Simulation summary

Ti2NbAl2 in Amm2, on the lattice of Ti2VAl2; r2SCAN meta-GGA; DOS near EF (about ±0.2 eV) 0.794 states/eV per atom; orientationally averaged unscreened plasma frequency 3.383 eV; ⟨ρλ⟩ (orientational average) 12.82 10⁻¹⁶ Ω m²